1. Ga6AlInP8 (Pm): RPBE mixing enthalpy with respect to R3m Ga3AlP4 and R3m Ga3InP4 -1.247 meV per atom